Simulation summary

Within DFT (PBEsol), triclinic RhCo2NiAg2 in P1 is found to have a N(E) within ~0.4 eV of EF of 1.053 states/eV per atom, a spin polarisation of the electronic states near the Fermi level of -54.08 % and a maximum local spin moment of 1.860 μ_B. Within HSEsol, arsenic substituting for sulfur (AsS) (site 3 of 4) in monoclinic NbWS2Se2 in Cm (on 1 of 8 sublattice sites) is found to have a N(E) within ~0.4 eV of EF of 0.302 states/eV per atom. Within hybrid DFT (HSE06), gallium substituting for indium (GaIn) in orthorhombic Pd2Au3In in Fddd (dopant: Ga, 25%) is found to have a N(E) within ~0.4 eV of EF of 0.273 states/eV per atom. Platinum substituting for cobalt (PtCo) (site 5 of 5) in trigonal Fe2Co5Ni3 in P3m1 (dopant: Pt, 5%) was studied in rMS-RPBEl, where its N(E) within ~0.4 eV of EF equals 0.979 states/eV per atom, its spin polarisation of the electronic states near the Fermi level equals -62.43 %, its net magnetic moment of the simulation cell (spin only) equals 61.02 μ_B and its maximum local spin moment equals 2.543 μ_B. Within BEEF-vdW, monoclinic TaPtTe5 in P2_1/m is found to have a N(E) within ~0.4 eV of EF of 0.283 states/eV per atom. hexagonal Pt6Pd2Cu in P-6m2 was studied in optB88-vdW, where its N(E) within ~0.4 eV of EF equals 1.304 states/eV per atom. Within r2SCAN+SOC, orthorhombic Ba2YPd3Sb4 in C222 is found to have a N(E) within ~0.4 eV of EF of 0.358 states/eV per atom. tetragonal LaSc2Zn in P4/mmm was studied in hybrid DFT (HSE06), where its N(E) within ~0.4 eV of EF equals 0.871 states/eV per atom. Neutral interstitial nitrogen (N_i) in trigonal ScHf3N2 in P-3m1 (supercell of 36 atoms) was studied in DFT (r2SCAN), where its N(E) within ~0.4 eV of EF equals 0.547 states/eV per atom. Within DFT (PBEsol), molybdenum substituting for scandium (MoSc) in rhombohedral Sc2AsS in R-3m (on 1 of 14 sublattice sites) is found to have a N(E) within ~0.4 eV of EF of 0.363 states/eV per atom. tetragonal ScZr9In2 in P4/mmm was studied in MS0, where its N(E) within ~0.4 eV of EF equals 1.068 states/eV per atom. Within BEEF-vdW, a neutral nitrogen interstitial defect (N_i) in hexagonal Mo2Ir3Rh3 in P-6m2 (supercell of 24 atoms) is found to have a N(E) within ~0.4 eV of EF of 0.807 states/eV per atom.